Within harmonic transition-state theory on optB88-vdW//rev-vdW-DF2, the surface reaction Ni(CO)₃_ads → Ni(CO)₂_ads + CO_ads on Ni₂Al₃(101̄1), Al termination (remark: the same calculation in rev-vdW-DF2 missed its lab check on barriers; a bond is so stretched that an adsorbate may be little more than its pieces) is found to have a log10 kf(200 °C) in s⁻¹ of 10.1, a log10 kf(300 °C) in s⁻¹ of 10.6 and a log10 kf(400 °C) in s⁻¹ of 10.9.
Within ωB97X-D3(BJ), the transition state of the gas-phase ligand exchange B(CH3)3 + SiH3N(CH3)2 → B(CH3)2(N(CH3)2) + SiH3CH3 (on the singlet surface) is found to have a Si-C distance (forming bond) of 2.11 Å and a Mayer's bond order for the nascent silicon-carbon bond of 0.65.
Within HSE06 ΔSCF on r2SCAN geometries, an In atom (with a share of the trapped electrons; neighbours O at 2.10, 2.14 and 2.41 Å; nearest metal Zn at 2.80 Å; 1.52 Å from the defect) at an O vacancy (charge 0; the missing O was bonded to 3 In and 2 Zn; nearest metals In at 1.5 Å, In at 2.3 Å, In at 2.4 Å, Zn at 2.4 Å and Zn at 2.5 Å) in amorphous indium gallium zinc oxide with an atomic ratio of In:Ga:Zn = 4:1:1 (remark: not checked against measurements; a learned potential made the glass) is found to have a ΔBE(In 3d) relative to the In mean in the defect-free film of 0.07 eV.
the gas-phase protolysis Zr(OH)2F2 + H2O → Zr(OH)3F + HF was studied in collision-limit rate theory on CCSD(T)//ωB97X-D3(BJ) (remark: the same calculation in ωB97M-V missed its lab check on rates; no saddle was found, and the real rate may be far lower), where its upper bound on log10(k∞/cm³ molecule⁻¹ s⁻¹) at 100 °C equals -15.8, its upper bound on log10(k∞/cm³ molecule⁻¹ s⁻¹) at 200 °C equals -14.3, its upper bound on log10(k∞/cm³ molecule⁻¹ s⁻¹) at 300 °C equals -13.3 and its upper bound on log10(k∞/cm³ molecule⁻¹ s⁻¹) at 400 °C equals -12.6.
NiCl2 adsorbed on Ni-terminated δ-Ni2Si(100) (axes b < a < c) precovered with 22.9 Ni per nm² (1.05 nm² cell) was studied in r2SCAN+rVV10//rev-vdW-DF2 (remark: the same calculation in rev-vdW-DF2 missed its lab check on clean surfaces; a bond is so stretched that an adsorbate may be little more than its pieces; may include the slab's own magnetism; an adsorbed state may be short-lived; it may split as it lands), where its surface binding energy of the adsorbate, Eb (negative if bound) equals -4.39 eV and its adsorption energy difference from the bare surface (positive if weaker) equals -0.70 eV.
Within B3LYP-D4/C-PCM, the first transition state in the aqueous cleavage of the Si-Si bond of SiH(OH)-Si on an edge of a ten-atom cage cut from silicon and capped with H, as on a (100) face (a cluster model of silicon) by water (helped by NH3) (3 further explicit waters, etchant at 1 mol/L, direct path with no adduct; at this point: Si-O forms, Si-Si breaks and H transfer) is found to have a Si(central)–Si(leaving) bond length of 2.524 Å, an imaginary frequency magnitude of 835 cm-1, a Si-O distance (forming bond) of 1.887 Å and an entering group–reaction centre–leaving group angle of 170 deg.
An O atom (bonded to 2 In and 1 Ga; 3.40 Å from the defect) at interstitial H (charge -1; as H on metal; nearest metals Ga at 1.5 Å, In at 2.3 Å, Ga at 3.2 Å, In at 3.3 Å and Ga at 3.3 Å) in indium gallium oxide (amorphous, 1 In per 1 Ga) was studied in r2SCAN (remark: not checked against measurements; a learned potential made the glass; usually not the lowest form at this charge; without the cell's charged background, about 0.2 eV higher per unit of positive charge; with the core hole its sign may differ), where its O 1s binding energy shift in the initial-state approximation, relative to the O mean in the pristine film equals -0.41 eV and its ΔEB(O 1s, initial state) with respect to the same site in the defect-free cell equals -0.08 eV.
C on S's site in stibnite Sb2S3 (Pnma) (on the 4c site with 3 Sb neighbours at a mean 2.72 Å, with the pure elements as reservoirs) was studied in rev-vdW-DF2 with HSE06 band edges (remark: not checked against measurements), where its formation energy with the Fermi level at midgap equals 4.08 eV and its preferred defect charge q with the electron chemical potential at mid-gap equals -2 e.
Within r2SCAN+rVV10, an N atom (in C6H18N3Si; bonded to 2 C and Si) of reacted SiH(NMe2)3 (split into C6H18N3Si (on N and Si) and H (on N)) on bare (0001) β-Si₃N₄ (surface coverage 0.67 nm⁻²) (remark: the surface is metastable, as it has a lower form; other products may be lower) is found to have a shortest N–C bond length of 1.46 Å, a longest N–C bond length of 1.47 Å, a d(N–Si) of 1.76 Å and a z coordinate relative to the highest non-hydrogen atom of the slab without adsorbate of 1.9 Å.
Within PBE0-D3(BJ)//ωB97X-D3(BJ), gaseous MoCl(NCMe)⁻ (quintet, rearranged, anion of: (acetonitrile)chloromolybdenum) (remark: the singlet is spin-contaminated, so the true gap may differ much) is found to have an electronic energy difference (singlet minus quintet) of 0.82 eV.
Within HSE06+D3(BJ), V_W in the near-interface region of amorphous HfO₂ on a WSe₂ monolayer (distance 3.2 Å from interface 1 into the WSe₂ monolayer, site bonded to 6 Se atoms) (remark: one site in one model; a metastable level; the carrier is trapped on other atoms nearby; not converged with the cell's size; this method missed its lab check) is found to have an ε_vert(-2 → -3) − E_VBM(monolayer WSe₂) of 1.48 eV, a relaxation energy after the vertical transition from charge -2 to -3 of 0.29 eV, an ε_vert(-3 → -2) − E_VBM(monolayer WSe₂) of 1.02 eV, a relaxation energy after the vertical transition from charge -3 to -2 of 0.16 eV and a 1D configuration coordinate offset ΔQ, charge states -2/-3 of 2.9 amu^½ Å.
rhodium interstitial in amorphous ZnSnO₃ (-1 charge state, Fermi level at the middle of the gap, averaged over supercells using the most stable site in each) was studied in r2SCAN+rVV10 on r2SCAN geometries (remark: not checked against measurements; a learned potential made the glass; charge or spin leaves the guest in some cells), where its insertion energy relative to bulk Rh equals 2.44 eV and its solution energy relative to an isolated Rh atom equals -3.35 eV.